{"compound": "tin dioxide", "space_group": "Ama2, orthorhombic", "method": "optB88-vdW", "calculated Eg^dir [eV]": 2.404, "experiment": "SnO2 (P42/mnm): band gap 3.6 eV (bulk)"}
{"compound": "Cs3NbO4", "space_group": "Imm2, orthorhombic", "method": "LDA+U", "calculated Eg^dir [eV]": 3.185}
{"compound": "ZnCdSbN3", "space_group": "Cm, monoclinic", "method": "hybrid DFT (HSE06)", "calculated Eg^dir [eV]": 1.043, "optical transition energy (median) [eV]": 5.988}
{"compound": "LiNaBi2S4", "space_group": "P2/m, monoclinic", "method": "hybrid DFT (HSE06)", "calculated Eg^dir [eV]": 2.160}
{"compound": "SrGeV2O8", "space_group": "P-3, trigonal", "method": "hybrid DFT (HSE06)", "calculated Eg^dir [eV]": 4.851}
{"compound": "zirconium molybdate", "space_group": "P-3m1, trigonal", "system": "pressure: 3 GPa", "method": "rev-vdW-DF2", "calculated Eg^dir [eV]": 3.148}
{"compound": "K2CaMn2Te4", "space_group": "Cm, monoclinic", "method": "hybrid DFT (HSE06)", "calculated Eg^dir [eV]": 2.841, "highest spin magnetic moment among all atomic sites [Bohr magnetons]": 4.419}
{"compound": "NaCuHgSiS4", "space_group": "I-4", "system": "on the lattice of CuAgHgSiS4", "method": "hybrid DFT (HSE06)", "calculated Eg^dir [eV]": 1.994}
{"compound": "SnSb2Te4", "space_group": "R-3m", "system": "-0.75% uniaxial strain along [1-100]", "method": "vdW-DF-C09", "calculated Eg^dir [eV]": 0.280}
{"compound": "CaAt2", "space_group": "P-3m1", "system": "+3% biaxial strain in the (0001) plane", "method": "r²SCAN+D3(BJ)", "calculated Eg^dir [eV]": 3.373}
{"compound": "Mg3Cd3S4Se2", "space_group": "P3m1, trigonal", "method": "r²SCAN0", "calculated Eg^dir [eV]": 3.373}
{"compound": "SrGaTaO5", "space_group": "C2/c, monoclinic", "system": "uniaxial strain ∥ [010]: -0.75%", "method": "hybrid DFT (HSE06)", "calculated Eg^dir [eV]": 5.311, "energy relative to the unstrained structure [meV/atom]": 0.553, "σ (uniaxial, tension positive) [GPa]": -1.600}